Calculated properties

1. P21/c monoclinic phase of ZrO₂ with Ce dopants occupying 6.25% of cation sites, lattice-matched to the polar phase's (111) plane under -3% biaxial strain, own minimum-energy orientation, cation disorder from a single Zr₃₀Ce₂O₆₄ SQS: r²SCAN+rVV10 mean Bader charge of Ce 2.40 e, mean Bader charge of Zr 2.68 e, mean Bader charge of O -1.33 e
2. polar orthorhombic Hf₀.₅Zr₀.₅O₂ (space group 29) with a cation-site Ce fraction of 6.25%, (111) layer biaxially strained by -1%, one Hf₁₅Zr₁₅Ce₂O₆₄ quasirandom cell, no configurational averaging: r²SCAN+rVV10 mean Bader charge of Ce 2.41 e, mean Bader charge of Hf 2.73 e, mean Bader charge of Zr 2.69 e, mean Bader charge of O -1.34 e
3. Ce-doped Pbcn HfO₂ (6.25 cat.% Ce), lattice-matched to the polar phase's (111) plane under +2% biaxial strain, own minimum-energy orientation, cation disorder from a single Hf₃₀Ce₂O₆₄ SQS: r²SCAN+rVV10 mean Bader charge of Ce 2.43 e, mean Bader charge of Hf 2.74 e, mean Bader charge of O -1.36 e
4. P42/nmc tetragonal HfO₂ containing 18.8% cerium on the metal sites, zero stress, one Hf₂₆Ce₆O₆₄ special quasirandom structure (SQS): r²SCAN+rVV10 (remark: the tetragonal cell is distorted, and is tetragonal only on average) mean Bader charge of Ce 2.41 e, mean Bader charge of Hf 2.73 e, mean Bader charge of O -1.34 e
5. P42/nmc tetragonal Hf₀.₂₅Zr₀.₇₅O₂ containing 3.12% cerium on the metal sites, zero stress, one Zr₂₄Hf₇CeO₆₄ special quasirandom structure (SQS): r²SCAN+rVV10 mean Bader charge of Ce 2.42 e, mean Bader charge of Zr 2.70 e, mean Bader charge of Hf 2.74 e, mean Bader charge of O -1.35 e